tetragonal RuAgZn2 in P4/mmm, No. 123
functional: PBEsol
B0: 167 GPa

rhombohedral Sb2S2Se in R-3m, No. 166
functional: r2SCAN+D3(BJ)
remark: without LO-TO splitting
highest Γ-point phonon frequency: 282 cm-1

Ba3Bi2 in P-3m1
functional: PET-OMat-S (machine-learned potential)
atomic volume: 48.0 Å³ per atom

tetragonal Li2TlGaTe4 in I-4, No. 82
functional: PBEsol
hole effective mass (harmonic mean over directions): 0.364 m_e
Hill-averaged shear modulus GH: 10.46 GPa
Young's modulus (Voigt–Reuss–Hill average): 27.72 GPa
elastic stiffness c11: 34.30 GPa
elastic stiffness c12: 19.77 GPa

rhombohedral Hg7S5Se2 in R3m, No. 160
functional: HISS
computed bandgap: 0.29 eV

hexagonal CuAlS2 in P63/mmc, No. 194, +2.4% [11-20] uniaxial strain, lateral dimensions fixed
functional: PBEsol
E_strain: 3.389 meV/atom
uniaxial stress (tension positive): 2.568 GPa

LiSr2AuO4 in P4/mmm
functional: PBEsol
formation energy: -1.97 eV/atom

tetragonal BaAg2AuZn in I4mm, No. 107
functional: MS-B86bl
remark: doubtful: it includes the strain energy of another functional's geometry
formation energy: -0.31 eV/atom

orthorhombic Sr2CdO3 in Immm, No. 71
functional: r2SCAN
computed bandgap: 2.43 eV

Pb5SSeTe3 in R3m
functional: HSE06
computed bandgap: 0.97 eV

cubic VMnIn2 in F-43m, No. 216
functional: HSE06
average DOS within approximately ±0.2 eV of the Fermi level: 0.711 states/eV per atom
spin polarisation in the vicinity of the Fermi level: 14.31 %
maximum site-projected spin moment: 4.773 μB

rhombohedral CsAcTeSe in R3m, No. 160, uniaxial strain ε = -0.5% along [11-20]
functional: PBEsol
static relative permittivity: 12.1

trigonal Pd2Cd3 in P-3m1, No. 164
functional: RPA@r2SCAN
formation energy: -0.34 eV/atom

tetragonal Hf3Mn2Pd in P4/mmm, No. 123
functional: r2SCAN+SOC
average DOS within approximately ±0.2 eV of the Fermi level: 0.396 states/eV per atom

MgRh2NiC in P4/mmm, -2.4% biaxial strain in the (110) plane
functional: OFR2
atomic volume: 11.9 Å³ per atom

monoclinic K2PbTiTe4 in P2/m, No. 10
functional: SevenNet-0 (machine-learned potential)
Hill-averaged shear modulus GH: 9.94 GPa
Young's modulus (Voigt–Reuss–Hill average): 26.37 GPa
VRH Poisson's ratio: 0.327
longitudinal acoustic velocity (polycrystalline average): 2.784 km s⁻¹
transverse acoustic velocity vT in polycrystalline form: 1.412 km s⁻¹
Debye temperature (elastic): 143.9 K

Sr2TlTaO6 in C2/m
functional: PBEsol
atomic volume: 14.0 Å³ per atom

tetragonal Gd3NiAg2 in P4/mmm, No. 123
functional: PBEsol
B0: 74 GPa

TiGeS2Se2 in P-3m1
functional: r2SCAN+rVV10
remark: without LO-TO splitting
highest Γ-point phonon frequency: 370 cm-1

trigonal Y3Sb2Te in P-3m1, No. 164
functional: r2SCAN
average DOS within approximately ±0.2 eV of the Fermi level: 0.294 states/eV per atom
ħω_p (directional average): 3.649 eV
ab-plane unscreened plasma frequency: 3.841 eV
c-axis Drude plasma frequency: 3.230 eV
ρ0λ averaged over transport directions: 27.42 10⁻¹⁶ Ω m²
basal-plane resistivity scaling figure of merit (ρ0λ): 24.93 10⁻¹⁶ Ω m²

rhombohedral Hf2VMo2 in R-3m, No. 166
functional: PET-MAD-S 1.6 (machine-learned potential)
elastic stiffness c44: 58.49 GPa
VRH Poisson's ratio: 0.346
longitudinal acoustic velocity (polycrystalline average): 4.461 km s⁻¹
transverse acoustic velocity vT in polycrystalline form: 2.164 km s⁻¹
Debye temperature (elastic): 279.9 K

Ni5Cu in P4/mmm
functional: HSE06
frequency of the lowest Γ-point optical mode (negative values denote imaginary frequencies): 102.8 cm-1

monoclinic CsPdI3 in C2/m, No. 12
functional: SevenNet-0 (machine-learned potential)
remark: doubtful: it relaxed to a cell whose proportions differ from the given one's by over 8%
atomic volume: 49.2 Å³ per atom

CaSiF6 in Fm-3m
functional: SCAN+rVV10
atomic volume: 15.1 Å³ per atom

Ca4AuCu in I422
functional: vdW-DF3-opt2
atomic volume: 28.1 Å³ per atom

tetragonal NaAgGa2S4 in I-4, No. 82
functional: r2SCAN
frequency of the lowest Γ-point optical mode (negative values denote imaginary frequencies): 53.64 cm-1

rhombohedral MgSnTe2 in R-3m, No. 166, at a pressure of 0.5 GPa
functional: HSE06
computed bandgap: 0.00 eV

tetragonal LaTaO4 in I41/amd, No. 141
functional: HSE06
computed bandgap: 6.07 eV

cubic GaAl3As4 in P-43m, No. 215
functional: GW (G₀W₀@r2SCAN)
computed bandgap: 2.04 eV
measured: Ga0.25Al0.75As (alloy, F-43m): band gap 2.0 eV (300 K, indirect, Schottky barrier photoresponse)

trigonal CoCu2In2 in P3m1, No. 156, at a pressure of 16 GPa
functional: mBEEF
average DOS within approximately ±0.2 eV of the Fermi level: 0.375 states/eV per atom
spin polarisation in the vicinity of the Fermi level: -29.30 %
maximum site-projected spin moment: 1.348 μB

CsRbIBr in Imm2
functional: r2SCAN
mean electronic dielectric constant ε∞: 2.554
n_avg (long-wavelength limit, mean over directions): 1.598

hexagonal TaWPt6 in P-6m2, No. 187
functional: HSE06
frequency of the lowest Γ-point optical mode (negative values denote imaginary frequencies): 74.97 cm-1